Computed values

Q: What does r²SCAN+rVV10 give for lithium and aluminum co-doped zinc blende ZnO, 4.17 at.% Li and 4.17 at.% Al on the cation sublattice (stress-free, one quasi-random Zn44Li2Al2O48 cell) (remark: not checked against measurements)?
A: The ΔE relative to wurtzite is 24.4 meV per formula unit.

Q: What does ωB97M-V/SMD//B3LYP-D4 give for HF₂⁻-mediated In–O bond scission in the In₂O₃ model cluster InCl₂(H₂O)-OIn(OH)₂(H₂O) in water (3 further explicit waters, etchant at 1 mol/L, a path on which the metal first binds the new group) (remark: this method missed its lab check; includes the metal's uptake of water; the metal may hold too few waters; forms with a further bridge, which can be much lower, were left out)?
A: The ΔG of the reactant complex vs. separated reactants (25 °C) is -56.6 kJ/mol, the free energy of the In–F bond-forming transition state TS1 relative to the isolated reactants at 25 °C is -42.2 kJ/mol, the G_rel of the 1st intermediate (intact bond, new metal-bound group other than H2O, T = 25 °C, referenced to separated reactants) is -77.1 kJ/mol, the Gibbs free energy change ΔG on going from the separated reactants to the second TS (In–F bond formation) at 25 °C is -46.5 kJ/mol, the free energy of intermediate 2, with the bond unbroken and a new non-aqua ligand on the metal centre, relative to the isolated reactants at 25 °C is -87.1 kJ/mol and the ΔG(TS3, 2 H transfers) vs. separated reactants at 25 °C is -43.9 kJ/mol.

Q: What does HSE06 ΔSCF on r²SCAN+rVV10 geometries give for an O atom (in C5H12CuNO; bonded to C and Cu; accepting an H bond from O) of the adsorbed product of the step O-H* + Cu(dmap)2 → O-Cu(dmap)* + Hdmap (dmap = 1-dimethylamino-2-propoxo) on low-cristobalite SiO₂ (101) facet terminated by single silanols at 4.9/nm² (coverage 0.61 per nm²) (remark: its lab check passed, but had no case like this; the product may have lower forms)?
A: The O 1s core-level binding energy (CLBE, from the surface's pre-adsorption vacuum level, aligned to one measured peak) is 537.02 eV and the O 1s BE shift from the substrate signal is -0.94 eV.

Task: estimate the harmonic transition-state theory on rev-vdW-DF2 result for the reaction Al(CH3CH(CH2)CH3)2(EtCp)* → Al(CH3CH(CH2)CH3)(EtCp)* + CH3CH(CH2)CH3* on Al-terminated NiAl(100) (remark: this method missed its lab check on barriers; an adsorbate's ring lies on the surface, and has nearly left its metal; no saddle was found on the path).
Answer: lg(k_rev/s⁻¹) at 300 °C, site-normalised, unit coverages 6.7

Q: What does binary-encounter-Bethe (BEB) theory on G0W0 levels//ωB97X-D3(BJ) give for gaseous (CH2SiCl2)2 (name: 1,1,3,3-tetrachloro-1,3-disilacyclobutane) (remark: this method missed its lab check)?
A: The total electron-impact ionization cross section at the peak is 24.5 Å².

Task: estimate the HSE06 on r²SCAN geometries result for an O atom (bonded to 3 Ga; 3.01 Å from the defect) at an O vacancy (charge 0; the missing O was bonded to 2 Ga and 1 Zn; nearest metals Ga at 1.5 Å, Ga at 1.5 Å, Zn at 2.3 Å, Ga at 2.9 Å and Ga at 3.3 Å) in amorphous Ga-Zn oxide (Ga:Zn = 2:1) (remark: such values missed their lab check; a learned potential made the glass).
Answer: ¹⁷O quadrupole coupling constant (C_Q) 5.96 MHz

Q: What does RPBE//r²SCAN+rVV10 give for the reaction Li* + F* + 2 THF(g) → Li vacancy + LiF(THF)2(g) at a top Li atom (originally bonded to 5 F) on LiF(100) (1.18 nm² cell) (remark: not checked against measurements)?
A: The ΔE_rxn per atom removed (overall reaction) is 2.15 eV.

Q: What does r²SCAN+rVV10 on r²SCAN geometries give for an extra Co atom in amorphous GeSe (charge +1, mean over cells) (remark: not checked against measurements; a learned potential made the glass; charge or spin leaves the guest in some cells; an electronic state is unsure)?
A: The activation barrier for moving 10 Å from the ground-state site is 1.51 eV.

Q: What does rev-vdW-DF2//r²SCAN+rVV10 give for the ligand transfer F* + Ga(NMe2)3 → NMe2* + GaF(NMe2)2, which hands NMe2 to a top Al atom (originally bonded to 3 O and 3 F) on fluorinated α-Al2O3(0001), with 15.3 F per nm² (1.37 nm² cell) (remark: r2SCAN+rVV10 missed its lab check on barriers; a surface atom is also pulled from its site; no saddle was found; the product has a lower form)?
A: The intrinsic activation energy (relative to the adsorbed reactant) is 2.96 eV and the E_a,overall (largest rise from any state to a later one, incl. desorption) is 2.96 eV.

Q: What does rev-vdW-DF2//r²SCAN+rVV10 give for initially pristine MgO (100), with 5.7 O per nm² replaced by S (1.41 nm² cell) (remark: a rebuilt layer, which a real surface needn't reach)?
A: The ΔE_vac vs. the unmodified surface (referenced to the potential deep in the slab) is 1.93 eV.

Q: What does DFT-HSE06 give for N on O's site near the interface of amorphous SiO2 on amorphous InGaZnO4 (0.3 Å into the amorphous SiO2 from interface 1, at a site bonded to 1 In + 1 Si + 1 Zn) (remark: one site in one model; includes a wider rearrangement of the stack; not converged with the cell's size; this method missed its lab check; includes rebonding)?
A: The ΔQ (+1/-1) is 29.5 amu^½ Å.

Task: estimate the ωB97M-V/C-PCM//B3LYP-D4 result for hydrolysis of Si(C₂H₅)(CH₃)₂-OSiH₃ at the Si-O bond by H2O in water (cluster model of a silylated oxide or low-k film) (3 further explicit waters, in pure water, direct path with no adduct) (remark: this method missed its lab check; the change with temperature is unreliable).
Answer: log10 of the per-bond transition state theory rate in s⁻¹ at 80 °C in pure H2O -11.7 and log10 of the per-bond transition state theory rate in s⁻¹ at 160 °C in pure H2O -8.4

Q: What does r²SCAN+rVV10 on rev-vdW-DF2 geometries give for an ordered monolayer of the alcohol C10H5F17O (R-OH → RO* + H*, R = 1H,1H,2H,2H-perfluorodecyl, H* on a surface anion) on bare monoclinic HfO2(001) (3.79 molecules per nm², 1 per cell) (remark: not checked against measurements; the surface may rebuild to a lower form)?
A: The grafting energy per molecule from the vapour onto the ungrafted surface (favourable when negative) is -3.15 eV.

Q: What does DFT-r2SCAN give for a Ga atom (bonded to 4 O; 3.22 Å from the defect) at interstitial H (charge +1; as a hydroxyl; nearest metals Ga at 2.3 Å, In at 2.8 Å, Ga at 3.0 Å, Zn at 3.1 Å and Ga at 3.2 Å) in In-Ga-Zn oxide (amorphous, 1:4:1 metal atomic ratio) (remark: such values missed their lab check; a learned potential made the glass; includes a lasting rearrangement of the glass)?
A: The C_Q(⁷¹Ga) is 8.9 MHz and the EFG asymmetry parameter η is 0.47.

Task: estimate the r²SCAN on r²SCAN+rVV10 geometries result for one triplet O2 molecule in amorphous CaMgSi₂O₆ network (at one cell's bottleneck, in a ring of 2 Ca, 4 Si and 6 O atoms, centred 1.47 Å from the nearest atom of the undisturbed glass, closest contact O to O 2.34 Å) (remark: not checked against measurements; a learned potential made the glass; bonds of the glass change; the search can miss sites where the gas takes an electron or reacts).
Answer: activation energy of permeability (peak of the lowest-barrier path across the glass, gas-phase reference) 1.80 eV and migration energy E_m (deepest site to the peak of the lowest-barrier path across the glass) 1.28 eV

Q: What does rev-vdW-DF2//r²SCAN+rVV10 give for the reaction PH2C(CH3)3(g) → PHC(CH3)3* + H* (dissociative adsorption) at the two atoms of one dimer (bare Ge and bare Ge) on clean Ge(001)-(2×1) surface (2.56 nm² cell) (remark: r2SCAN+rVV10 missed its lab check on barriers)?
A: The activation barrier from the adsorbed state is 0.87 eV, the E_TS relative to separated reactants is -0.37 eV and the reverse reaction barrier is 0.97 eV.

Q: What does DFT-HSE06 give for the point defect Ba_As in monoclinic arsenic selenide (on the 4e site with 3 Se neighbours at a mean 2.42 Å, with the pure elements as reservoirs) (remark: not checked against measurements)?
A: The defect formation energy at mid-gap is -2.95 eV, the lowest-formation-energy charge state at midgap is -1 e, the formation energy at the VBM for charge state +1 is -3.85 eV and the formation energy at the VBM for charge state -1 is -1.94 eV.

Task: estimate the RPBE on rescaled r²SCAN geometries result for a free-standing (111) nanofilm (thickness 1.07 nm) of AlSc [Pm-3m] (11 atomic layers, both faces Al-terminated, 300 K, current along [10-1]) (remark: not checked against measurements).
Answer: width-normalized ballistic conductance 4.87 G₀/nm, ballistic electrical conductance divided by cross-section area 0.349 ×10¹⁵ S/m², conductance per unit cross section relative to bulk in the ballistic limit 0.899 and conductivity normalised by its bulk value at the same constant τ 0.522

Task: estimate the r²SCAN+rVV10 result for the band of the antisymmetric deformation of SiH3 bonded to Ge (mixed with the antisymmetric deformation of SiH3 bonded to Si; 2 modes per cell) at the reacting site after the step Si2H6(g) → SiH3* + SiH3* (at two bonded surface atoms (bare Si and bare Ge)) on otherwise H-passivated (110) surface of Si (1.3 nm² cell) (remark: the product may have lower forms).
Answer: ν̃_harm of the band's lowest-wavenumber component 937 cm⁻¹ and maximum harmonic wavenumber among the band's modes 948 cm⁻¹

Task: estimate the DFT-HSE06 result for interstitial H near the interface of SiO2 on 4H-SiC(1-100) (1.8 Å into the amorphous SiO2 from interface 2, bonded to 1 O at charge +1, bonded to 1 O at charge -1) (remark: one site in one model; involves a charge that breaks a bond of the interface's own; the H stays a proton, with its electrons on the stack's own atoms).
Answer: total spin moment in charge state 0 1 μ_B, shortest bond length of the H atom, to O, charge state 0 0.969 angstrom, IAO-based partial atomic charge on H at total charge 0 0.39 e and Hirshfeld spin moment of the C atom carrying the most spin, charge state 0 0.58 μ_B

Q: What does r²SCAN+rVV10//rev-vdW-DF2 give for SiH₂I₂ adsorbed on Si-terminated IrSi(011) (axes b < a < c) precovered with 7.6 Si per nm² (1.57 nm² cell) (remark: the same calculation in rev-vdW-DF2 missed its lab check on clean surfaces)?
A: The ΔE_ads (negative for stable adsorption) is -0.63 eV.

Q: What does DD-PBE0 on HSE06 geometries give for Fe on Ga's site next to Sc on Ga's site in wurtzite GaN [P63mc] (charge 0, spin 5/2, about C1 symmetry, nucleus: N with 3 Ga at 1.94 to 1.95 Å and 1 Fe at 1.97 Å, 1.97 Å from the atom with the most spin, mean of 2 alike)?
A: The ¹⁴N isotropic hyperfine coupling constant is 4.79 MHz, the axial part b of the ¹⁴N hyperfine interaction (A∥ = a_iso + 2b) is 0.96 MHz, the ¹⁴N NQCC is -0.74 MHz and the net unpaired spin inside the atomic Voronoi polyhedron is 0.168 electrons.

Q: What does r²SCAN+rVV10//rev-vdW-DF2 give for the reaction MoCp2Cl2* → MoCp2Cl* + Cl* on Mo(110) precovered with 9.1 NH per nm² (1.75 nm² cell) (remark: the same calculation in rev-vdW-DF2 missed its lab check on clean surfaces' barriers; the layer rearranges into a higher form than its reference, and a lower one may exist; an adsorbed state may be short-lived; the layer has a lower arrangement that the search missed)?
A: The activation barrier relative to the adsorbed reactant is 0.03 eV.

Task: estimate the r²SCAN on HSE06 geometries result for a nearest-neighbor Si_Zr–Ta_Zr pair in monoclinic zirconium dioxide (charge 0, spin 1/2, about C1 symmetry, nucleus: Si with 3 O at 1.66 to 1.69 Å, part of the defect and with the most spin) (remark: this charge is never the stable one; the isotropic part lacks core polarization).
Answer: isotropic hyperfine interaction with the ²⁹Si nucleus -1611 MHz and ²⁹Si dipolar hyperfine coupling T (A∥ = a_iso + 2T) -59.3 MHz

Task: estimate the DFT-PBEsol result for the band of the skeletal bend at C bonded to O and Ru (mixed with the skeletal bend at Ru bonded to C and 9 Ru; 2 modes per cell) at the reacting site after the step W(CO)6 → W(CO)5* + CO* on pristine Ru(0001) slab (1.0 nm² cell) (remark: not checked against measurements; the product may have lower forms).
Answer: IR intensity per cell with the field normal to the surface 0.2 km/mol

Task: estimate the LC-ωPBE-D3(BJ)/SMD//B3LYP-D4 result for HF-driven scission of the Ge–O bond of Ge(GeH₃)₃–OGeH₃, a cluster model of native germanium oxide, in aqueous solution (3 further explicit waters, etchant at 1 mol/L, associative path) (remark: this method missed its lab check).
Answer: ΔG of the reactant complex vs. separated reactants (25 °C) 10.8 kJ/mol, ΔG(INT) vs. separated reactants (adduct, 25 °C) 17.3 kJ/mol and G_rel of the product complex (25 °C, reference: infinitely separated reactants) 13.3 kJ/mol

Task: estimate the harmonic transition-state theory on RPBE//rev-vdW-DF2 result for the reaction Co(EtCp)2* → Co(cyclo[C(CHCH3)CHCHCHCH])(EtCp)* + H* on Si-terminated CoSi2(111) precovered with 2.7 N(CH3)2 per nm² (1.49 nm² cell) (remark: may be too fast, as any rise to the separated fragments isn't counted).
Answer: log10 of the probability of reaction per impinging gas molecule at 300 °C, provided the layer does not block it -21.0

Task: estimate the r²SCAN+rVV10 result for the reaction Ga(CH3)3(g) → Ga(CH3)2* + CH3* (dissociative adsorption; Ga(CH3)2 goes to the In adatom and CH3 to the In rest atom) at an adatom and the nearest rest atom (bare In and bare In) on clean In-adatom InN(0001)-(2×2) surface (1.30 nm² cell).
Answer: interatomic distance of the newly created Ga-In bond in the reaction product 2.76 angstrom and interatomic distance of the newly created C-In bond in the reaction product 2.19 angstrom

Task: estimate the rev-vdW-DF2 result for the reaction Zn(C2H5)Cl* → ZnCl* + C2H5* on Ir(111) (remark: this method missed its lab check).
Answer: energy of the activated complex relative to the reactant in the gas phase -1.28 eV

Q: What does DFT-r2SCAN give for the recoil ejection of N from the surface of initially bare cubic TaN(100), then modified (N replaced by O: 5.2 per nm²) (kick along the outward normal to the N atom, which has 4 N-Ta bonds to the surface and lies 2.38 Å below the highest atom, 0.77 nm² cell at 0 K)?
A: The average N-Ta bond length to the surface before the kick is 2.08 angstrom, the net atomic charge from Bader analysis of the N atom about to be kicked is -1.64 e and the mean partial charge from Bader analysis on the tantalum attached to it before momentum transfer is 1.53 e.

Q: What does harmonic transition-state theory on RPBE//rev-vdW-DF2 give for CH₂CHCH₂ transfer from adsorbed Al(CH₃CH(CH₂)CH₃)(CH₂CHCH₂) to the Al-terminated Ni₂Al₃(10-11) surface leaving adsorbed Al(CH₃CH(CH₂)CH₃) (remark: the saddle has no imaginary mode on a rigid slab; the barrier may be too low, as DFT didn't follow the whole path)?
A: The log₁₀ of the forward rate constant k_f (s⁻¹) at 200 °C is 11.9, the log₁₀ of the forward rate constant k_f (s⁻¹) at 300 °C is 12.0, the log₁₀ of the forward rate constant k_f (s⁻¹) at 400 °C is 12.0 and the lg(k_rev/s⁻¹) at 300 °C, site-normalised, unit coverages is 5.4.

Task: estimate the DFT-r2SCAN result for substitutional Bi at the Σ9 (221)[1-10] symmetric tilt grain boundary of fcc Cu (one Bi atom per 0.39 nm² of boundary, pulled along its normal at 0 K with the lateral lattice held, 80-site bicrystal 5.1 Å across at its narrowest with boundaries 12 Å apart, strain counted from the clean bicrystal's length, tension positive).
Answer: normal stress at 0% strain -5.8 GPa, normal stress at 6% strain 3.7 GPa, normal stress at 9% strain 7.7 GPa, normal stress at 12% strain 9.9 GPa, normal stress at 13.5% strain 10.0 GPa and normal stress at 14.25% strain 10.0 GPa